LiNbWO6 (space group R3), Zn substituting for Li, 1 in 4 / PBE (remark: doubtful) / total spin moment per cell 0.307 μ_B / maximum spin magnetic moment on a single atom 0.058 μ_B
In$_{3}$Sc$_{4}$N$_{7}$ (space group C2/m), neutral vacancy on the indium sublattice (V$_\text{In}$) (site 2 of 2), calculated in a cell of 28 atoms / r2SCAN (remark: doubtful: the moment doesn't fit the electron count, so bands are partly filled on this k-mesh) / total spin moment per cell 2.844 μ_B / maximum spin magnetic moment on a single atom 0.331 μ_B